Calculated properties

formula; symmetry; case; theory; result
Cu2GeO5; No. 6; -; r²SCAN; "density 5.45 g/cm³; energy above competing phases 45 meV/atom; cohesive energy 4.26 eV/atom; states at Fermi level 0.13 per eV per atom"
magnesium iron germanide MgFeGe; No. 129; double counting: fixed, bands: r2scan, kelvin: 600; r²SCAN+DMFT at 600 K with a fixed double counting; magnetic ions' share of the states at the poorer edge of the gap by DMFT, taken as 0 if there is no gap or a wide band sets it 0.00 %
indium germanide In5Ge3; No. 2; -; r²SCAN; "density 6.31 g/cm³; cohesive energy 2.93 eV/atom; states at Fermi level 0.28 per eV per atom"
barium yttrium tungsten arsenide Ba3YWAs5; No. 2; -; r²SCAN; formation energy -1.13 eV/atom